Formula  Space group  System  Method  Remark  Result  measured
WSTe  -  As$_{\mathrm{Te}}$ defect in a sheet, substituted fraction x = 1/12  PBEsol  doubtful  vacuum work function 5.18 eV  -
zinc molybdenum oxide  P2/c  As$_{\mathrm{O}}$ defect (2-fold site), substituted fraction x = 1/16  PBEsol  -  substitution energy 5.48 eV  -
Pd$_2$BaGe  P6$_3$/mmc  Va$_{\mathrm{Ge}}^{×}$ defect, 32-atom host supercell, chemical potentials taken from the elemental phases  PBEsol  -  formation energy E$_f$ 2.53 eV  -
tetragonal calcium dichloride  -  (101) face, slab thickness = 6.9 Å  HSEsol  -  calculated direct band gap 6.282 eV  bulk CaCl2 (Pnnm): band gap 10.5 eV (single crystal, XPS and quantum yield)
Pd$_2$BaPAs  I4/mmm  Va$_{\mathrm{P}}^{×}$ defect, calculated in a cell of 30 atoms  mBEEF  -  electronic DOS in a window of about ±0.4 eV centered on the Fermi energy 0.361 states/eV per atom  -
In$_5$As$_2$Sb$_3$  R$\bar{3}$m  -  MACE-MPA-0 (machine-learned potential)  -  elastic constant C$_{44}$ 30.91 GPa; ν$_{VRH}$ 0.332; polycrystalline longitudinal elastic wave velocity v$_l$ 3.320 km/s; polycrystalline shear wave velocity 1.667 km/s; Debye temperature Θ$_D$ from the average sound velocity 186.6 K  -
GaAlNi$_{12}$Ti$_2$  I4/mmm  -  HSE06  -  electronic DOS in a window of about ±0.4 eV centered on the Fermi energy 0.500 states/eV per atom; enthalpy of mixing ΔH$_{mix}$ from the P4/mmm end members TiNi$_6$Ga and TiNi$_6$Al 0.632 meV atom⁻¹  -
ZnMgHgBe$_3$Te$_6$  Cm  -  HSE06  -  volume 27.3 A^3/atom  -